Simulation summary

At the r²SCAN level, interstitial H in amorphous In-Zn-O with an In/Zn atomic ratio of 2/1 (N = 168 atoms, sample 6, E_F − E_CBM = 0, with respect to ½H2) (remark: a learned potential made the glass; the activation energy is too high, to judge by measurements; corrected for the glass's own relaxation) shows a lowest formation energy plus long-range migration barrier (charge +1) of -0.47 eV. At the harmonic transition-state theory on RPBE//rev-vdW-DF2 level, the reaction Si2H6* → SiH3SiH2* + H* on Si-terminated TaSi2(10-12) precovered with 7.9 CH3 per nm² (periodic surface cell of 1.53 square nanometres) (remark: the surface itself rearranges; the layer rearranges into a higher form than its reference, and a lower one may exist; an adsorbed state may be short-lived; the layer has a lower arrangement that the search missed; the barrier may be too low, as DFT didn't follow the whole path) shows a log10 of the backward rate constant in s⁻¹ (300 °C, per site at unit coverages) of 2.4. According to RPBE on r2SCAN geometries, Sb_Ru substitutional defect in amorphous Ru72B28 (mean value over the sites sampled) (remark: not checked against measurements; a learned potential made the glass) has a substitution energy (against bulk Sb and bulk Ru) of 0.75 eV. According to GGA-PBEsol, the band of the bend of OH bonded to Si (the highest in wavenumber of 3 such; one mode per cell) at the reacting site before the step Mg-O-H* + HfCl4 → Mg-O-HfCl3* + HCl (earlier: MgCp2 binds at O-H and loses Cp as CpH, then H2O replaces the grafted group's Cp with OH, releasing CpH) on (101) surface of α-cristobalite SiO2 with 4.9 Q³ silanols/nm² (slab model with a cell area of 1.6 nm²) (remark: not checked against measurements; other bonds also changed, which the equation doesn't show; rough, from few k-points) has an infrared intensity (per cell, summed over both in-plane directions) of 48 km/mol. According to r²SCAN, an O atom (bonded to 1 In and 2 Ga at 1.83 to 2.10 Å) in amorphous oxide of In and Ga in the atomic ratio 1:5 (defect-free, melt-quenched sample 5) (remark: such values missed their lab check; a learned potential made the glass) has a quadrupole coupling C_Q of ¹⁷O of 5.10 MHz and a field-gradient asymmetry η of 0.33. At the PBE0-D3(BJ)//ωB97X-D3(BJ) level, the gas-phase ligand exchange RhCl3 + In(CH3)3 → Rh(CH3)Cl2 + In(CH3)2Cl (remark: not checked against measurements; a ground state's spin is unsure; part of the path wasn't followed, so the barrier may be higher) shows a transition-state enthalpy at 298 K (relative to the separated reactants, singlet path) of -133.0 kJ/mol. At the r²SCAN level, Mn substituting for Cu at the coincidence interface of Al-terminated θ-CuAl2(001) with Ta-terminated WC-type TaN(0001) (most open Cu site substituted (one solute per 1.08 nm²), 3:15 commensurate cells, misorientation 15°, TaN strains 0.1% and -3.7%) (remark: not checked against measurements; an idealized interface, with no sites tried inside the TaN) shows a segregation energy from a substitutional site in bulk CuAl2 (negative if bound) of -0.40 eV. According to r²SCAN, Ag_Ir at the Σ5 (310)[001] STGB of CsCl-type IrAl (Ir substitutional site, 2.1 Å off the boundary plane, 1 solute/0.85 nm²) (remark: not checked against measurements) has a segregation energy from a substitutional site in bulk IrAl (negative if bound) of -0.46 eV. According to HSE, an O vacancy near the amorphous SiO2/β-Ga2O3(-201) interface (site in the amorphous SiO2 film, 1.3 Å off interface 2, CN = 2 (Si)) (remark: one site in one model; a metastable level; this method missed its lab check; includes rebonding) has a vertical level above valence band of β-Ga2O3 (charge +1 to +2) of 1.24 eV, a relaxation energy after the vertical transition (charge +1 to +2) of 2.52 eV and a mass-weighted displacement ΔQ between the charge states (+2/+1) of 9.6 amu^½ Å. According to ωB97M-V/C-PCM//B3LYP-D4, the aqueous-phase H3PO4 attack that cleaves the Ti–O bond of the Ti-silicate model cluster TiF3-OSi(OH)3 (3 added explicit waters, c(etchant) = 1 mol/L, via initial addition of the new group to the metal) (remark: this method missed its lab check; includes the metal's uptake of water; the metal may hold too few waters; forms with a further bridge, which can be much lower, were left out) has a Gibbs energy of the reactant complex relative to the separated reactants (25 °C) of -52.8 kJ/mol, a Gibbs energy of the first transition state relative to the separated reactants (Ti-O forms, 25 °C) of -22.0 kJ/mol, a Gibbs energy of the first intermediate relative to the separated reactants (with the bond whole and a new group other than water on the metal, 25 °C) of -68.7 kJ/mol, a Gibbs energy of the second transition state relative to the separated reactants (H transfer, 25 °C) of -41.6 kJ/mol, a Gibbs energy of the second intermediate relative to the separated reactants (with the bond whole and a new group other than water on the metal, 25 °C) of -48.2 kJ/mol and a Gibbs energy of the third transition state relative to the separated reactants (Ti-O breaks, 25 °C) of -10.7 kJ/mol. According to GGA-PBEsol, polar o-HfO2 co-doped with cation-site Gd (6.25%) and anion-site F (3.12%) (stress-free cell, one SQS of composition Hf30Gd2O62F2, uniform +P to -P reversal, polar ↔ spacer layers) (remark: not checked against measurements; another path to the same state is lower) has a switching barrier of 91.7 meV per formula unit. According to ωB97M-V//ωB97X-D3(BJ), the initial complex formed between Ti(CH3)Cl3 and H2O2 in the gas phase before protolytic cleavage to Ti(CH3)(OOH)Cl2 and HCl (2S+1 = 1) (remark: not checked against measurements) has an enthalpy at 298 K relative to the separated reactants of -38.8 kJ/mol. At the r2SCAN+rVV10 level, the reaction Si-O + H2 → Si-H + H-O of one molecule with one Si-O bond in glassy Al2SiO5 (single site chosen for a low-energy product: bond length 1.61 Å, Si under attack bound to 4 O, departing O bound to 1 Si and 1 Al with a bond angle of 113°) (remark: a learned potential made the glass; other bonds change too) shows a zero-point correction to the energy of the molecule beside the bond before it reacts (relative to the free gas and the empty glass) of 0.10 eV and a zero-point correction to the reaction energy (from the free gas and the empty glass) of 0.24 eV. At the r2SCAN ΔSCF on r2SCAN+rVV10 geometries level, an O atom (in C6H14O3V; bonded to C and V; accepting an H bond from O; one of 2 alike) of the adsorbed product of the step O-H* + VO(OiPr)3 → O-VO(OiPr)2* + iPrOH on (0001)-oriented α-Al2O3 with its surface hydroxylated to 15.3 bridging OH per nm² (surface concentration Γ = 0.73 nm⁻²) (remark: not checked against measurements; the product may have lower forms) shows a core-level O 1s binding-energy shift (relative to O bonded to C and V in gaseous VO(OiPr)3) of -0.82 eV, an initial-state part of the O 1s shift (relative to O bonded to C and V in gaseous VO(OiPr)3) of -0.04 eV and a final-state (screening) part of the O 1s shift (relative to O bonded to C and V in gaseous VO(OiPr)3) of -0.78 eV. At the HSE06 on r2SCAN geometries level, a Ga atom (bonded to 4 O at 1.84 to 1.95 Å) in amorphous oxide of Ga and Zn in the atomic ratio 1:2 (defect-free, melt-quenched sample 5) (remark: such values missed their lab check; a learned potential made the glass) shows a quadrupole coupling C_Q of ⁷¹Ga of 22.7 MHz. At the HSE level, an Al dangling bond (backed by three N) with Mg in place of the Al near the interface of Si3N4 on the polar faces of Al0.25Ga0.75N (0.7 Å into the Al0.25Ga0.75N from interface 1, the metal face, (0001), of Al0.25Ga0.75N against Si3N4) (remark: one site in one model; a hybrid's energy for a metal is a doubtful reference; not checked against measurements) shows a passivation reaction energy (negative if exothermic) exchanging atoms with hcp Mg and fcc Al (Fermi level at mid-gap of Al0.25Ga0.75N) of 0.82 eV. At the rev-vdW-DF2 level, CH3CHOH adsorbed on Ru(0001) precovered with 1.3 cod per nm² (1.59 nm² cell, cod: 1,5-cyclooctadiene) shows a shortest bond from adsorbate C to surface Ru of 2.16 Å, a shortest bond from adsorbate O to surface Ru of 2.23 Å, a longest C-H bond length within the adsorbate of 1.11 Å, a C-C bond length within the adsorbate of 1.52 Å, a C-O bond length within the adsorbate of 1.49 Å and a O-H bond length within the adsorbate of 0.98 Å. At the r2SCAN + one-dimensional multiphonon theory with HSE06 coupling level, Pt_Al in AlN (N↑ − N↓ equivalent to 1 μB at q = -2 and 0 μB at q = -3) (remark: such values missed their lab check badly, and real capture can be far faster) shows a direct multiphonon capture cross-section at 300 K (electron capture at charge -2) of 1.6e-19 cm². According to r²SCAN, a Zn atom (bonded to 5 O at 1.93 to 2.26 Å) in amorphous phase of In-Ga-Zn-O with 2:1:1 cation stoichiometry (defect-free, melt-quenched sample 8) (remark: such values missed their lab check; a learned potential made the glass) has a quadrupole coupling C_Q of ⁶⁷Zn of 29.7 MHz and a field-gradient asymmetry η of 0.60. At the r2SCAN+rVV10 level, the reaction CH3* → CH2* + H* (decomposition of an adsorbed fragment; the group's H moves to a surface Ga atom that is two bonds from its site, and its C atom bonds to a surface As atom that is bonded to its site) at two bonded surface atoms (Ga-CH3 and As-H) on GaAs (110) surface, otherwise clean (1.35 nm² simulation cell) shows a zero-point correction to the activation barrier of -0.19 eV and a zero-point correction to the reaction energy of -0.07 eV. According to PBEsol on HSE06 geometries, v_O in rutile TiO2 (charge 0, spin 1, about C1 symmetry, nucleus: O with 3 Ti at 1.87 to 2.00 Å, 9.32 Å from the atom with the most spin) has an isotropic ¹⁷O hyperfine coupling a of 2.44 MHz, an axial ¹⁷O hyperfine coupling b (A∥ = a + 2b) of -1.13 MHz and a net spin on the atom (in its Voronoi cell) of 0.013 electrons. At the PBEsol ΔSCF on r2SCAN geometries level, an O atom (bonded to 1 Al at 1.86 Å and 2 Hf at 2.03 to 2.08 Å; 3.1 Å from the defect's centre; 2.0 Å into the monoclinic HfO2(001) from the electrode's outer plane) at Si on Ti's site (in the electrode's outer plane) in a stack of m-HfO2(001) between two Ti3AlC(001) contacts (remark: atoms' shifts narrowly missed their lab check; one small model of the interface; atoms move off their sites; the stack's own moments are left out; the shift's zero is unsure by a few tenths of an eV) shows a core-level O 1s binding-energy shift (relative to the mean line 3 to 5.5 Å from the metal in the monoclinic HfO2(001) without the defect) of -0.53 eV, an initial-state part of the O 1s shift (relative to the mean line 3 to 5.5 Å from the metal in the monoclinic HfO2(001) without the defect) of -0.23 eV and a final-state (screening) part of the O 1s shift (relative to the mean line 3 to 5.5 Å from the metal in the monoclinic HfO2(001) without the defect) of -0.30 eV. At the r2SCAN+rVV10//rev-vdW-DF2 level, the reaction of surface-bound SiH4 with one iodine adatom to yield SiH3 and HI, both adsorbed, on the Si-terminated (210) face of HfSi (b axis shortest, a axis longest) (remark: not checked against measurements) shows a reaction energy (each species adsorbed separately) of 1.34 eV. According to r²SCAN, migration of the I interstitial in Ni2Al3 (space group P-3m1, No. 164) (equilibrium configuration I replacing Al (host Al ejected), highest transition state on the [001] path, 6 Ni and 7 Al nearest neighbours, Al sublattice displaced off ideal sites) has a shortest I-Ni distance of 2.46 Å, a shortest I-Al distance of 2.93 Å and a distance of I from the nearest ideal Al site (a vacated one) of 0.15 Å. At the r2SCAN+rVV10 level, a free-standing (101) film of 6 cation layers cut from tetragonal (P42/nmc) Hf0.5Zr0.5O2 (indexed on a 3.6 × 3.6 × 5.2 Å cell, Hf and Zr in alternate planes, bare, doped with 1 Ta for Hf and 1 N for O per 45 Å² cell, dopants in the second cation layer) (remark: not checked against measurements; the doped film is only metastable; the k-mesh can miss a band edge) shows an ionisation energy (face near the dopants) of 6.03 eV, an ionisation energy (far face) of 7.16 eV, an electron affinity (face near the dopants) of 2.55 eV, an electron affinity (far face) of 3.68 eV and a theoretical band gap (counting any surface states) of 3.48 eV. According to r²SCAN, the (Cd_Ga–v_Ga) defect complex in GaP (ground-state configuration in each charge state) (remark: the pair may not be bound; not checked against measurements) has a lowest principal value of the elastic dipole (positive if it expands the crystal) (charge -4, Fermi level at the valence band top) of -1.8 eV, a middle principal value of the elastic dipole (positive if it expands the crystal) (charge -4, Fermi level at the valence band top) of -0.9 eV and a highest principal value of the elastic dipole (positive if it expands the crystal) (charge -4, Fermi level at the valence band top) of -0.1 eV. According to harmonic transition-state theory on optB88-vdW//rev-vdW-DF2, the dissociation of adsorbed RhCl(CO)2 into adsorbed Rh(CO)2 and Cl on Al/Rh-terminated RhAl(110) at a preadsorbed Rh coverage of 15.8 nm⁻² (periodic surface cell of 1.01 square nanometres) (remark: the same calculation in rev-vdW-DF2 missed its lab check on clean surfaces' barriers; may be too fast, as any rise to the separated fragments isn't counted) has a log10 of the reaction probability per collision from the gas (300 °C) of 0.0. At the HSE06 on r2SCAN geometries level, an O atom (bonded to 4 In at 2.14 to 2.48 Å) in amorphous In-Ga-Zn oxide (In:Ga:Zn = 2:1:3) (defect-free, quenched sample 5) (remark: such values missed their lab check; a learned potential made the glass) shows a quadrupole coupling C_Q of ¹⁷O of -3.66 MHz. At the r2SCAN+rVV10//rev-vdW-DF2 level, Ni(Me-amd)2 adsorbed on Al/Ni-terminated NiAl(110) precovered with 1.8 CH3CH(CH2)CH3 per nm² (1.64 nm² cell, Me-amd: N,N'-dimethylacetamidinate) (remark: the same calculation in rev-vdW-DF2 missed its lab check on clean surfaces) shows an adsorption energy (negative if bound) of -3.15 eV and a change in adsorption energy from the clean surface (positive if weaker) of 0.31 eV. At the PBEsol on r2SCAN geometries level, a single Be atom inserted into an organosilicate glass network (SiCOH) with a 2:3 ratio of methyl groups to Si atoms (q = 0, mean over supercells) (remark: not checked against measurements; the glass is a bond-switching model; charge or spin leaves the guest in some cells; a lower path may be missing) shows a barrier to migrate 10 Å from its lowest site of 3.22 eV. At the HSE06 ΔSCF level, an O atom (bonded to 1 Ga at 1.84 Å and 3 Zn at 2.01 to 2.13 Å; 3.0 Å from the defect's centre; 4.0 Å into the amorphous InGaZn4O7 from the interface) at an O vacancy with added 2 F (charge 0; 1.3 Å into the amorphous InGaZn4O7 from the interface) in a stack of a-HfO2/a-InGaZn4O7 stack (remark: atoms' shifts narrowly missed their lab check; one small model of the interface) shows a core-level O 1s binding-energy shift (relative to the same atom without the defect) of -0.39 eV. At the r2SCAN+rVV10 level, one Ne atom in glassy Ga2O3 (at one cell's bottleneck, in a ring of 6 Ga and 6 O atoms, centred 0.73 Å from the nearest atom of the undisturbed glass, closest contact Ne to Ga 2.31 Å, at the transition state) (remark: a learned potential made the glass; bonds of the glass change; the barrier is only a lower bound for its path; one of the path's saddles is unconfirmed, so the barrier may be too low; a lower path may be missing) shows a Bader charge of Ne of -0.06 e, a largest displacement of an atom of the glass of 1.68 Å, a strain energy of the glass of 2.32 eV and a strain energy that stays once the gas is removed of 0.66 eV.